First-principles data

Compound & Symmetry & Functional & Effective mass of electrons [mₑ] \\
\hline
LiZrPtGa & F$\bar{4}$3m, #216 & r²SCAN+rVV10 & 1.76 \\
Ag$_{2}$CdP$_{2}$S$_{6}$ & C2/c, #15 & rVV10 & 0.24 \\
Cs$_{4}$Rb$_{4}$TeSe$_{3}$ & I4mm, #107 & DFT (r2SCAN) & 0.34 \\
Mn₂SeSO₈ & #38 & BLYP+U & 0.58 \\